Simulation summary

| Compound | Symmetry | Case | Theory | Remark | Result |
|---|---|---|---|---|---|
| MgPbBaN6Ge6O6 | #146 | - | DFT (r2SCAN) | - | m_h* (harmonic average over directions) 2.360 m₀; ΔE_mix vs. R-3 Ba2MgN6Ge6O6 and R-3 Pb2MgN6Ge6O6 2.990 meV atom⁻¹ |
| TlYSeTe | #160 | Sn-for-Y substitution, 1 in every 7 substituted | DFT (r2SCAN) | - | unit cell dimension a 4.293 angstrom; lattice parameter c 24.20 angstrom; mean dopant–neighbour distance over the 6 closest atoms 2.972 angstrom; relative variation of the volume per atom -0.420 % |
| MgAg2SiS4 | Fmm2 | - | HLE17 | - | electron band mass 0.32 m₀ |
| Co3Ti2Si | #194 | - | MACE-MPA-0 (machine-learned potential) | - | ΔH_f -0.61 eV atom⁻¹ |
| InSiTe3 | #162 | 2D sheet, 2 ML | vdW-DF2 | - | ionization potential (IP) 5.60 eV |
| Al3Ga3As4Sb2 | #25 | neutral Ga-on-Sb antisite defect (site 2 of 2), 24-atom supercell, referenced to the pure elements | DFT-LDA | doubtful: it includes the strain energy of another functional's geometry | E_f 1.47 eV |
| PtPdZrSi2 | #119 | - | DFT (PBEsol) | - | D(E) averaged from about 0.4 eV below to about 0.4 eV above E_F 0.541 states/eV per atom; ΔE_mix vs. I4/mmm ZrPt2Si2 and I4/mmm ZrPd2Si2 -14.00 meV atom⁻¹ |
| In2Ag2SiS6 | #9 | Al-for-Si substitution, 1 in every 4 substituted | DFT (PBEsol) | - | energy of substitution 0.29 eV |